At the HSE06 on r2SCAN geometries level, a Zn atom (bonded to 4 O at 1.89 to 2.06 Å) (the higher in coupling of 2 such) in non-crystalline InGaZnO₄ (sample 4, generated by quenching, no defect introduced) (remark: such values missed their lab check; a learned potential made the glass) shows a C_Q(⁶⁷Zn) of -18.5 MHz.